Calculated properties

| crystal | symmetry | system | method | DOS within ~0.4 eV of E_F [states/eV per atom] |
|---|---|---|---|---|
| MoRu₆W | P-6m2, no. 187 | Ag incorporated on the Ru sublattice (site 1 of 2), Ag doping level: 16.7% | rVV10 | 0.793 |